Computed values

We ran DFT-PBEsol on ordered GeS₀.₃₇₅Te₀.₆₂₅ in Pm, monoclinic and found that its lattice parameter a is 4.176 Å, its length of lattice vector b is 4.024 Å and its lattice constant c is 23.00 Å.
When neutral antisite P on the Sb sublattice in AsIn₄P₂Sb in P4̄m2, tetragonal (relative to the pure elements, supercell of 32 atoms) is calculated with optB88-vdW (remark: doubtful: it includes the strain energy of another functional's geometry), the energy of formation is -0.6 eV.